Calculated properties

- orthorhombic Pt$_3$Mo [Pmmm], Ni on the Pt site (Ni$_{Pt}$) (next to 4 Mo and 8 Pt), dopant: Ni, 8.33%: HSE06 (remark: doubtful: the cells may differ in a second way, such as a distortion that only some of them made, so their differences needn't come from the stated change) N(E) within ~0.4 eV of E$_F$ 0.554 states/eV per atom
- tetragonal Al$_5$IrHf [P4/mmm], neutral Ir antisite on the Al site (Ir$_{Al}$) (11-fold site), periodic cell with 56 atoms: r2SCAN+rVV10 N(E) within ~0.4 eV of E$_F$ 0.293 states/eV per atom
- monoclinic MnMo$_6$Te$_6$ [C2/m], neutral native Mo interstitial (Mo$_{i}$), periodic cell with 26 atoms: r2SCAN+rVV10 (remark: not the ground state; doubtful) N(E) within ~0.4 eV of E$_F$ 0.323 states/eV per atom, spin polarization ratio near the Fermi energy 19.24 %, total magnetization of the cell 5.883 μ_B, largest on-site spin moment 4.105 μ_B
- In5AlN4As2 [P3m1], neutral As vacancy (next to 4 In), 36-atom cell: WC N(E) within ~0.4 eV of E$_F$ 0.144 states/eV per atom
- hexagonal NbTa$_2$N$_3$ [P6$_3$/mmc], neutral N vacancy defect (Vac$_{N}$) (next to 3 Nb and 3 Ta), periodic cell with 48 atoms: HSE06 N(E) within ~0.4 eV of E$_F$ 0.232 states/eV per atom
- cubic Au$_7$Ni [Fm-3m], In on the Au site (In$_{Au}$) (next to 10 Au and 2 Ni), on 1 of 28 sublattice sites: WC N(E) within ~0.4 eV of E$_F$ 0.453 states/eV per atom
- trigonal Hf$_3$S$_3$Se$_2$Te [P3m1]: r2SCAN+D3(BJ)-ATM (remark: doubtful) N(E) within ~0.4 eV of E$_F$ 0.154 states/eV per atom
- hexagonal Mg$_{14}$SiSb [P-6m2], neutral O interstitial (O$_{i}$), periodic cell with 32 atoms: r2SCAN N(E) within ~0.4 eV of E$_F$ 0.319 states/eV per atom
- hexagonal MoW$_2$SnS$_8$ [P-6m2], Ta on the Mo site (Ta$_{Mo}$), on 1 of 4 sublattice sites: rVV10 N(E) within ~0.4 eV of E$_F$ 0.156 states/eV per atom
- rhombohedral PdMnTe [R3m], vanadium on the Mn site, on 1 of 8 sublattice sites: rMS-RPBEl N(E) within ~0.4 eV of E$_F$ 0.225 states/eV per atom, spin polarization ratio near the Fermi energy -39.10 %, total magnetization of the cell 1.988 μ_B, largest on-site spin moment 4.279 μ_B
- orthorhombic Mo$_3$Ta$_5$ [Pmm2], neutral Ta antisite on the Mo site (Ta$_{Mo}$) (next to 4 Mo and 4 Ta), periodic cell with 32 atoms: MS-PBEl N(E) within ~0.4 eV of E$_F$ 0.920 states/eV per atom
- rock-salt indium monoselenide, Ca on the In site (Ca$_{In}$), on 1 of 16 sublattice sites: r2SCAN+SOC N(E) within ~0.4 eV of E$_F$ 0.402 states/eV per atom
- rhombohedral Ga$_2$Ti$_5$C$_3$ [R-3m], Zn on the Ga site (Zn$_{Ga}$), on 1 of 8 sublattice sites: r2SCAN+SOC N(E) within ~0.4 eV of E$_F$ 0.349 states/eV per atom
- hexagonal SnAuHf$_4$N$_2$ [P-6m2]: PBEsol N(E) within ~0.4 eV of E$_F$ 0.372 states/eV per atom
- hexagonal Rh$_6$CaAs$_4$ [P-6m2], neutral H interstitial (H$_{i}$), periodic cell with 33 atoms: r2SCAN N(E) within ~0.4 eV of E$_F$ 0.438 states/eV per atom
- CuSn3O4 [I4mm]: LDA N(E) within ~0.4 eV of E$_F$ 0.368 states/eV per atom, largest on-site spin moment 0.000 μ_B
- tetragonal Pd$_4$LaSr$_3$ [P4/mmm], neutral La vacancy defect (Vac$_{La}$), periodic cell with 32 atoms: r2SCAN N(E) within ~0.4 eV of E$_F$ 0.325 states/eV per atom
- trigonal NiPt$_2$PdGe$_2$ [P3m1], Cu on the Pt site (Cu$_{Pt}$) (next to 4 Ge, 3 Pd and 3 Pt), on 1 of 12 sublattice sites: HISS N(E) within ~0.4 eV of E$_F$ 0.229 states/eV per atom
- La2Pd2Cu [Immm]: HSE06 N(E) within ~0.4 eV of E$_F$ 0.582 states/eV per atom
- trigonal tantalum disilicide [P3$_2$12], La on the Ta site (La$_{Ta}$), on 1 of 9 sublattice sites: PBEsol N(E) within ~0.4 eV of E$_F$ 0.296 states/eV per atom
- Cu2Sb-type manganese aluminum germanide, Pb on the Ge site (Pb$_{Ge}$), on 1 of 8 sublattice sites: r2SCAN+rVV10 N(E) within ~0.4 eV of E$_F$ 0.371 states/eV per atom, spin polarization ratio near the Fermi energy 23.66 %, total magnetization of the cell 19.3 μ_B, largest on-site spin moment 2.808 μ_B
- tetragonal In$_5$Ir [I4/mcm]: OFR2 N(E) within ~0.4 eV of E$_F$ 0.366 states/eV per atom
- trigonal NbZrHf$_2$S$_8$ [P-3m1], P on the S site (P$_{S}$) (site 1 of 4), on 1 of 24 sublattice sites: mBEEF N(E) within ~0.4 eV of E$_F$ 0.281 states/eV per atom
- monoclinic AuZr$_2$C [P2$_1$/m], neutral Au vacancy defect (Vac$_{Au}$), periodic cell with 32 atoms: HSE12 N(E) within ~0.4 eV of E$_F$ 0.370 states/eV per atom